Calculations on the Sc-Mo compound Sc3Mo (space group Immm, orthorhombic) with DFT (r2SCAN) yield an enthalpy of formation of 0.17 eV per atom.